HSE predicts that Cs2K2CdP2 in R-3m has a ΔH_f of -0.4 eV/atom.
HSE predicts that Sb_{Ru} in NbRu2Al in Fm-3m (25% Sb doping) has a N(E) within ~0.4 eV of E_F of 0.284 states/eV per atom.
DFT-LDA predicts that Ge_{B} in In3BN4 in P-43m (1-in-8 replacement) (remark: doubtful: it includes the strain energy of another functional's geometry) has a substitutional energy of 0.4 eV.
SOGGA11 gives WRh2 in Fmmm a N(E) within ~0.4 eV of E_F of 0.783 states/eV per atom.
HLE17 gives Sr_{Pb}× in SrYPb6 in Fm-3m (supercell size: 32 atoms) a N(E) within ~0.4 eV of E_F of 0.493 states/eV per atom.
HSE gives the (101) surface of Mg3PtAu2 in P4/mmm (6.0 Å thick film) a WF of 3.9 eV.
GGA-PBEsol gives a neutral Cu vacancy in SrCu3O4 in Pm-3n (32-atom cell) a N(E) within ~0.4 eV of E_F of 0.397 states/eV per atom.
optB88-vdW predicts that the (110) surface of B2 OsAl (12.7 Å thick film) has a N(E) within ~0.2 eV of E_F of 0.895 states/eV per atom.
DFT-LDA predicts that Ge_{O} in hexagonal HgO (1-in-12 replacement) has a calculated E_LUMO − E_HOMO of 0.000 eV.
r²SCAN predicts that Ga2Al10SiAs5Sb6 in Cm (well-separated dopants) has a calculated width of the largest electronic gap close to E_F of 0.566 eV and a calculated E_LUMO − E_HOMO of 0.000 eV.
HSE gives a neutral F vacancy in Ca3SnF2 in Cmcm (24-atom cell) a calculated width of the largest electronic gap close to E_F of 0.927 eV, a calculated E_LUMO − E_HOMO of 0.927 eV, a net spin magnetization integrated over the cell of 1 μB and a largest single-site spin moment (m_max) of 0.038 μB.
Experimentally, bulk Sc2Se3 (Fddd) has a band gap of 2.13 eV. sX-LDA gives a sheet of Sc2Se3 in R-3m (3L) a calculated energy band gap of 2.0 eV.
HSE predicts that In_{i}× in InGaAl2P4 in I-4 (32-atom supercell, referenced to the pure elements) (remark: doubtful: it includes the strain energy of another functional's geometry) has a defect formation enthalpy ΔH_f of 5.5 eV.
HISS gives Y6AlTe2 in P-62m a N(E) within ~0.2 eV of E_F of 0.973 states/eV per atom.
GGA-PBEsol predicts that YZrGe in I4/mmm has a ΔH_f of -0.8 eV/atom.
r²SCAN gives Mg_{Cu} in stannite Cu2CdGeSe4 (1-in-8 replacement) a substitutional energy of -1.2 eV.
GGA-PBEsol gives LaScPt2Zn in I-4m2 a ΔH_f of -0.9 eV/atom.
r²SCAN gives the (010) surface of Co7Ga3 in C2/m (4.0 Å thick film) a net magnetic moment μ of 1.2 μ_B/atom.
HSE predicts that a (001) film of InI2 (roughly 11 Å in thickness, outermost I sites occupied by Br) has a calculated minimum vertical band gap of 2.672 eV.
r²SCAN predicts that the (001) surface of RhCo3Ni2Al6 in C2/m (12.2 Å thick film) has a N(E) within ~0.2 eV of E_F of 0.377 states/eV per atom, a spin polarisation near the Fermi level of 17.37 % and a largest single-site spin moment (m_max) of 1.124 μB.
DFT-LDA gives Sn_{Al} in UFe8Al4 in C2/m (1-in-8 replacement) (remark: doubtful) a N(E) within ~0.4 eV of E_F of 1.234 states/eV per atom, a spin polarisation near the Fermi level of -21.40 %, a net spin magnetization integrated over the cell of 20.66 μB and a largest single-site spin moment (m_max) of 1.682 μB.
GGA-PBEsol gives the (11-20) surface of CaHfN2 in R-3m (11.4 Å thick film) a calculated energy band gap of 0.6 eV.
HISS gives the (100) surface of VRh in Cmmm (17.3 Å thick film) a WF of 4.6 eV.
GGA-PBEsol predicts that K6Fe2O5 in Cm has a calculated width of the largest electronic gap close to E_F of 1.351 eV and a calculated E_LUMO − E_HOMO of 1.351 eV.